crystal, case, functional, remark, distance from F to the nearest surface Mo atom [Å], largest F(adsorbate)–Mo(surface) bond distance [Å], perpendicular height above the outermost heavy atom of the adsorbate-free substrate [Å]
bare Mo(110), "F atom (bonded to 3 Mo of the surface; one of 4 alike) of reacted SF4 (split into S (on Mo) and 4 × F (on Mo)), coverage 0.89 per nm²", r²SCAN+rVV10, other products may be lower, 2.11, 2.33, 1.5